Simulation summary

Sc4Ru3In in P4/mmm, Ti substituting for Sc, 1 in 16 by PET-OMat-S (machine-learned potential) => substitution energy 0.04 eV
Hf4NbS10 in C2/m by PET-OMAD-S (machine-learned potential) (remark: doubtful: it includes the strain energy of another functional's geometry) => formation energy -1.48 eV per atom
MgSn3 in I4/mmm, Bi substituting for Sn (site 2 of 2), 1 in 24 by DFT-LDA (remark: doubtful: it includes the strain energy of another functional's geometry) => substitution energy 0.05 eV
hexagonal Pd1 Sr1 Te1 in #187 by HSE06 hybrid DFT (remark: doubtful) => calculated band gap 0.33 eV